rev-vdW-DF2 gives CH3OH* → CH2OH* + H* on Mo(110) already carrying 10.7 × 10¹⁴ F adatoms/cm² (slab cell with a surface area of 1.12 nm²) (remark: this method missed its lab check on clean surfaces' barriers; the layer has a lower arrangement that the search missed; the barrier may be too high, as the path starts above the reactants' lowest state; counts from the reactant's rearranged layer; the top may be too high, as its layer is in a higher form than the reactant's) a transition-state destabilisation relative to the clean surface, both energies referenced to the gas (positive = less stable) of 0.28 eV. RPBE//rev-vdW-DF2 gives the reaction AlH3(N(CH3)3)* → AlH2(N(CH3)3)* + H* on Al-terminated θ-CuAl2(001) precovered with 8.2 Cl per nm² (1.46 nm² cell) (remark: the saddle has no imaginary mode on a rigid slab; the surface itself rearranges; the layer rearranges into a higher form than its reference, and a lower one may exist; it binds differently on the clean surface) a transition-state destabilisation relative to the clean surface, both energies referenced to the gas (positive = less stable) of 0.25 eV. optB88-vdW//rev-vdW-DF2 predicts that the reaction Ir(MeCp)(cod)* → Ir(cyclo[CCH2CH2CHCHCH2CH2CH])(MeCp)* + H* on Ir(111) precovered with 5.6 NH per nm² (1.61 nm² cell, cod: 1,5-cyclooctadiene) (remark: the same calculation in rev-vdW-DF2 missed its lab check on clean surfaces' barriers; the layer has a lower arrangement that the search missed; the search may have missed a lower arrangement of the layer; it binds differently on the clean surface; the clean surface's value is doubtful) has a transition-state destabilisation relative to the clean surface, both energies referenced to the gas (positive = less stable) of 0.74 eV. RPBE//rev-vdW-DF2 gives the reaction Ru(cymene)(chd)* → Ru(cyclo[C(C(CH3)2)CHCHC(CH3)CHCH])(chd)* + H* on Ru(0001) precovered with 3.8 NH per nm² (1.59 nm² cell, chd: 1,3-cyclohexadiene, cymene: p-cymene) (remark: the barrier may be too high, as the path starts above the reactants' lowest state; it binds differently on the clean surface) a transition-state destabilisation relative to the clean surface, both energies referenced to the gas (positive = less stable) of 1.06 eV. RPBE//rev-vdW-DF2 predicts that the reaction Rh(acac)(CO)2* → Rh(CO)2* + acac* on Rh(111) precovered with 23.5 B per nm² (1.57 nm² cell, acac: acetylacetonate) (remark: the layer has a lower arrangement that the search missed; the saddle has no imaginary mode on a rigid slab; the surface itself rearranges; the search may have missed a lower arrangement of the layer; it binds differently on the clean surface) has a transition-state destabilisation relative to the clean surface, both energies referenced to the gas (positive = less stable) of 0.27 eV.